Simulation summary

[HSE06] Si3N4 on the polar faces of Al0.25Ga0.75N, N atom (bonded to 2 Si at 1.62 to 1.69 Å with an angle of 117°; 2.4 Å from the defect's centre; 3.9 Å into the amorphous Si3N4 from the interface at the N face (000-1) of Al0.25Ga0.75N) at interstitial H (charge -1; 5.4 Å into the amorphous Si3N4 from the interface at the N face (000-1) of Al0.25Ga0.75N) in a stack (remark: one small model of the interface; includes a wider rearrangement of the stack): ground-state IAO charge of N = -1.22 e